r²SCAN run on Ca3HfMnO9Ti (P3m1, #156) finished: heat of formation = -3.22 eV/atom
HSE06 run on Mg2Y3Al (P-3m1) (remark: doubtful: it includes the strain energy of another functional's geometry) finished: heat of formation = -0.29 eV/atom
r²SCAN run on Hg4PbS5 (I4/mmm, #139) finished: heat of formation = -0.16 eV/atom
r²SCAN run on ScAl6BAs8 (P3m1) finished: heat of formation = -0.50 eV/atom
r²SCAN run on Lu5Se4P (I4/mmm) finished: heat of formation = -1.83 eV/atom
r²SCAN run on GaZn3Zr2 (Fmmm, #69) finished: heat of formation = -0.47 eV/atom
MACE-MPA-0 (machine-learned potential) run on BCo2Ta (P21/c, #14) finished: heat of formation = -0.50 eV/atom
PBEsol run on Al3Ba2Cd4Mg (P-4m2, #115) finished: heat of formation = -0.22 eV/atom